Calculated properties

According to DFT (r2SCAN), ordered Cd0.125Hg0.125Zn0.75Te0.375Se0.625 in Cm, #8 has a cell volume per atom of 26.4 Å^3/atom.